{"formula": "TiHfN (100) surface", "sg": "Pmn2₁, no. 31", "case": "7.8 Å thick film", "xc": "GGA-PBE", "vacuum work function [eV]": 3.20}
{"formula": "Al₄P₂AsSb (010) surface", "sg": "Cm, no. 8", "case": "4.1 Å thick film", "xc": "GGA-PBE", "surface energy per unit area [J/m^2]": 0.53}